Calculated properties

Pd2YLa (#123), neutral Pd-on-Y antisite, 32-atom supercell, elemental reference states by r²SCAN (remark: doubtful) -> defect formation enthalpy ΔHf 0.80 eV
Sb4Se3 (#166), neutral Se vacancy (3-fold site), selenium-rich, 28 atoms/cell by r2SCAN+D3(BJ) -> defect formation enthalpy ΔHf 1.83 eV
IrPdNi2Si2 (P4mm), neutral Pd-on-Ni antisite, 24-atom cell, from the pure elements by MS1 (remark: doubtful: it includes the strain energy of another functional's geometry) -> defect formation enthalpy ΔHf 0.30 eV
Zr3TaC2N2 (R-3m), neutral Ta vacancy, 32-atom cell, from the pure elements by HSE (remark: doubtful: it includes the strain energy of another functional's geometry) -> defect formation enthalpy ΔHf 6.49 eV
ordered Ge0.875Si0.125 (#6), neutral Ge vacancy (site 4 of 14), silicon-rich, 32 atoms/cell by r²SCAN (remark: doubtful) -> defect formation enthalpy ΔHf 2.58 eV
CuIn2Se3Cl (P1), neutral In vacancy (site 2 of 2), 35-atom cell, from the pure elements by LDA (remark: doubtful: it includes the strain energy of another functional's geometry) -> defect formation enthalpy ΔHf 2.59 eV
Ni9PdCo3Fe3 (#6), neutral Co vacancy (next to 1 Co, 2 Fe, 7 Ni and 2 Pd), 32-atom supercell, elemental reference states by r²SCAN -> defect formation enthalpy ΔHf 1.26 eV
Zr3Ta4C7 (P1), neutral C interstitial, 42-atom cell, from the pure elements by r²SCAN -> defect formation enthalpy ΔHf 4.17 eV
PbRb2Te2 (#72), neutral Rb vacancy, 30-atom supercell, elemental reference states by r2SCAN+rVV10 (remark: doubtful: it includes the strain energy of another functional's geometry) -> defect formation enthalpy ΔHf 2.57 eV
ordered In0.5Ga0.5P (#115), neutral P-on-In antisite (site 1 of 2), 32-atom supercell, elemental reference states by SevenNet-l3i5 (machine-learned potential) (remark: doubtful: the cell, or its vacuum, may be too small for this result) -> defect formation enthalpy ΔHf 1.35 eV
Pt4TiSe5Te5 (#156), neutral Te vacancy (site 3 of 5), 45-atom supercell, elemental reference states by r²SCAN (remark: doubtful: it includes the strain energy of another functional's geometry) -> defect formation enthalpy ΔHf 1.25 eV
CaSn2Sb (P4/mmm), neutral Sn vacancy, 32-atom cell, from the pure elements by LDA (remark: doubtful: it includes the strain energy of another functional's geometry) -> defect formation enthalpy ΔHf 0.47 eV
Pt5PdAg2 (C2/m), neutral Pd vacancy, 32-atom cell, from the pure elements by r²SCAN -> defect formation enthalpy ΔHf 0.64 eV
Ga5In3TeSe7 (#156), neutral Ga vacancy (site 1 of 5), 48-atom supercell, elemental reference states by BEEF-vdW (remark: doubtful: it includes the strain energy of another functional's geometry) -> defect formation enthalpy ΔHf 2.64 eV
Pd9Cr2Nb (#123), neutral Pd vacancy (site 3 of 4), 48-atom supercell, elemental reference states by r²SCAN -> defect formation enthalpy ΔHf 1.82 eV
Sn4Au3Sr2Ge (#115), neutral interstitial Au, 30-atom supercell, elemental reference states by optB86b-vdW (remark: doubtful: it includes the strain energy of another functional's geometry) -> defect formation enthalpy ΔHf 1.04 eV
Ni2HfAs2 (#164), neutral Hf vacancy, 30-atom supercell, elemental reference states by PET-OMat-S (machine-learned potential) -> defect formation enthalpy ΔHf 2.71 eV
HgAl2SeTe3 (P1), neutral Se-on-Te antisite (site 1 of 3), 35-atom cell, from the pure elements by GGA-PBEsol -> defect formation enthalpy ΔHf -0.51 eV
NiMnNa2O4 (#10), neutral Mn-on-Ni antisite, 32-atom supercell, elemental reference states by TM (remark: doubtful: it includes the strain energy of another functional's geometry) -> defect formation enthalpy ΔHf -1.59 eV
Y4Mg5Sr (#123), neutral Mg vacancy (site 3 of 3), 40-atom supercell, elemental reference states by GGA-PBEsol -> defect formation enthalpy ΔHf 1.65 eV
Zn5CdS6 (#8), neutral Zn vacancy (site 4 of 5), 24-atom supercell, elemental reference states by MACE-MPA-0 (machine-learned potential) -> defect formation enthalpy ΔHf 3.53 eV
Zr3HfCN3 (#99), neutral Zr vacancy (next to 4 C and 2 N), 32-atom supercell, elemental reference states by r2SCAN+SOC (remark: doubtful: it includes the strain energy of another functional's geometry) -> defect formation enthalpy ΔHf 5.35 eV
PtRhLa2P2 (#156), neutral La vacancy, 54-atom supercell, elemental reference states by GGA-PBEsol -> defect formation enthalpy ΔHf 5.00 eV
Bi2SnIn9 (#123), neutral Sn-on-Bi antisite, 24-atom supercell, elemental reference states by r²SCAN (remark: doubtful: the cells may differ in a second way, such as a distortion that only some of them made, so their differences needn't come from the stated change) -> defect formation enthalpy ΔHf -0.07 eV
Al3PdTa2 (#194), neutral Al-on-Pd antisite, 36-atom supercell, elemental reference states by GGA-PBEsol -> defect formation enthalpy ΔHf 1.55 eV
Ba4N2HBr (#166), neutral Ba vacancy (6-fold site), 32-atom supercell, elemental reference states by HSE -> defect formation enthalpy ΔHf 3.69 eV
AlGaIn2P4 (#6), neutral Ga vacancy (site 1 of 2), 32-atom supercell, elemental reference states by MACE-MPA-0+D3(BJ) (machine-learned potential) -> defect formation enthalpy ΔHf 3.06 eV
Ca2Ir5B4 (Fmmm), neutral Ir vacancy (site 1 of 3), 44-atom cell, from the pure elements by GGA-PBEsol -> defect formation enthalpy ΔHf 3.14 eV
AlGa4In3N8 (#160), neutral interstitial In, 48-atom supercell, elemental reference states by HSE (remark: doubtful: it includes the strain energy of another functional's geometry) -> defect formation enthalpy ΔHf 5.57 eV
Ti2Ba3O6 (#139), neutral Ti vacancy, 44-atom supercell, elemental reference states by HSE (remark: doubtful: it includes the strain energy of another functional's geometry) -> defect formation enthalpy ΔHf 1.37 eV
BiSrO3 (#146), neutral Sr vacancy (site 1 of 2), 30-atom supercell, elemental reference states by r²SCAN -> defect formation enthalpy ΔHf 7.71 eV
Al3NiY3Ge2 (#157), neutral Y vacancy, 27-atom supercell, elemental reference states by MACE-MPA-0 (machine-learned potential) -> defect formation enthalpy ΔHf 2.89 eV